MoAl$_{5}$ (R-3c) by EAM (force field) => energy relative to the P321 structure 0.00 meV/atom